Computed values

Ge3Bi2Se6 [R3m, No. 160], 2 GPa by r²SCAN+rVV10 => mean atomic volume 24 Å3/atom